Calculated properties

CoMoTi₃V₃ [Fmm2, no. 42]
functional: MACE-MPA-0 (machine-learned potential)
shear modulus (Hill average): 22.96 GPa
Young's modulus (Hill average): 65.03 GPa
highest zone-centre vibration of the computed cell: 260.5 cm⁻¹
energy relative to the R-3 order: 10.26 meV/atom
Poisson's ratio (Hill average): 0.416
longitudinal speed of sound in a polycrystal: 4.934 km/s

AlGa₃NP₃ [Amm2, no. 38]
functional: GFN1-xTB (tight binding)
shear modulus (Hill average): 37.28 GPa
Young's modulus (Hill average): 95.19 GPa
Poisson's ratio (Hill average): 0.277
Vickers hardness (empirical estimate): 5.629 GPa
longitudinal speed of sound in a polycrystal: 5.812 km/s
transverse speed of sound in a polycrystal: 3.229 km/s

PdSi₂ [Fm3̄m, no. 225]
functional: PET-MAD-S 1.6 (machine-learned potential)
shear modulus (Hill average): 13.46 GPa
Young's modulus (Hill average): 39.03 GPa
energy relative to the C2/m structure: -39.96 meV/atom
Poisson's ratio (Hill average): 0.450
longitudinal speed of sound in a polycrystal: 5.130 km/s
transverse speed of sound in a polycrystal: 1.546 km/s

Ti4InP3 [P63/mmc]
functional: MACE-MPA-0 (machine-learned potential)
shear modulus (Hill average): 62.89 GPa
Young's modulus (Hill average): 158.4 GPa
elastic constant C11: 177.3 GPa
elastic constant C12: 71.91 GPa
elastic constant C13: 81.94 GPa
elastic constant C33: 161.8 GPa

CdS₃SeZn₃ [Cm, no. 8]
functional: r2SCAN
shear modulus (Hill average): 27.57 GPa
Young's modulus (Hill average): 73.04 GPa
Poisson's ratio (Hill average): 0.325
longitudinal speed of sound in a polycrystal: 4.782 km/s
transverse speed of sound in a polycrystal: 2.437 km/s

K₂PdSe₂ [Cmc2₁, no. 36]
functional: MACE-MPA-0 (machine-learned potential)
shear modulus (Hill average): 9.35 GPa
Young's modulus (Hill average): 24.96 GPa
Poisson's ratio (Hill average): 0.334
longitudinal speed of sound in a polycrystal: 3.090 km/s
transverse speed of sound in a polycrystal: 1.543 km/s
elastic Debye temperature: 167.8 K

In2GaAlAs4 [P3m1]
functional: PBEsol
shear modulus (Hill average): 30.66 GPa
Young's modulus (Hill average): 78.84 GPa
elastic constant C11: 104.7 GPa
elastic constant C12: 44.08 GPa
elastic constant C13: 31.92 GPa
elastic constant C33: 127.3 GPa

CrCoNi6 [I4/mmm]
functional: PET-OMat-S (machine-learned potential)
shear modulus (Hill average): 93.24 GPa
Young's modulus (Hill average): 238.8 GPa
highest zone-centre vibration of the computed cell: 275.7 cm⁻¹
Poisson's ratio (Hill average): 0.281
longitudinal speed of sound in a polycrystal: 5.902 km/s
transverse speed of sound in a polycrystal: 3.258 km/s